crystal  system  method  remark  stable charge across the gap of amorphous InGaZnO4 [e]
C in place of O with additional F near the interface of amorphous SiO₂ atop amorphous InGaZnO₄ in model 2  3.7 Å into the amorphous InGaZnO4 from interface 1  r2SCAN meta-GGA  one site in one model; shallow levels aren't counted; includes a wider rearrangement of the stack  5